First-principles data

When an S atom (bonded to H and C, and to Hf of the surface; donating an H bond to O) of intact adsorbed MeSH on bare monoclinic HfO2(-111) (coverage 0.76 per nm²) is calculated with r2SCAN ΔSCF on r2SCAN+rVV10 geometries (remark: its lab check passed, but had no case like this; at best metastable, as a reacted form is lower), the BE(S 2p3/2) relative to E_vac of the surface prior to adsorption (single-line experimental calibration) is 168.66 eV.
We ran PBEsol ΔSCF on r2SCAN+rVV10 geometries on an S atom (in SH; bonded to H, and to Si of the surface) of reacted H2S (split into SH (on Si) and H (on C)) on bare 4H-SiC(11-20) (coverage 0.93 per nm²) (remark: its lab check passed, but had no case like this; other products may be lower) and found that its BE(S 2p3/2) relative to E_vac of the surface prior to adsorption (single-line experimental calibration) is 167.17 eV.
When an S atom (bonded to 2 H, and to Si of the surface) of intact adsorbed H2S on clean, dimerized Si0.5Ge0.5(100) with p(2x2) dimer buckling (0.82 nm⁻² coverage) is calculated with HSE06 ΔSCF on r2SCAN+rVV10 geometries (remark: its lab check passed, but had no case like this; one random arrangement of the alloy; at best metastable, as a reacted form is lower), the BE(S 2p3/2) relative to E_vac of the surface prior to adsorption (single-line experimental calibration) is 169.39 eV.